DFT results

MgBeGe2P4 [I-4, tetragonal]
functional: MS0
remark: doubtful
electron effective mass m*: 0.28 mₑ

InGaAl8As4P6 [Pm, monoclinic]
functional: r2SCAN meta-GGA
remark: doubtful
electron effective mass m*: 0.34 mₑ